Computed values

* P63/mmc MoSe2(0001) on Fd-3m Si(111), fit 2: r2SCAN+rVV10 with HSE06 band edges valence offset (film less substrate) -0.256 eV, conduction offset (film less substrate) 0.0299 eV
* P63/mmc Mg(0001) on P63mc BeO(0001)A: r2SCAN+rVV10 with HSE06 band edges (remark: this method failed a lab check: a barrier's change between two metals on one substrate) electron barrier 4.57 eV, hole barrier 5.02 eV
* hexagonal Ho(0001) on a tetragonal Li2CN2(101) substrate: r2SCAN+rVV10 shortest distance across 2.50 Å, interface dipole 1.93 eV
* cubic ErAuSn(110)/trigonal SiO2(01-11) heterostructure: r2SCAN+rVV10 with HSE06 band edges (remark: 4f levels left out) valence offset (film less substrate) 5.16 eV, conduction offset (film less substrate) -2.67 eV